First-principles data

Task: estimate the MACE-MPA-0 (machine-learned potential) result for Zn3MgS3Te [Pmn21, no. 31].
Answer: K_0 57 GPa

Q: What does r²SCAN+rVV10 give for Hg3ZnTe4 [R3m, no. 160]?
A: The computed E_g is 0.00 eV.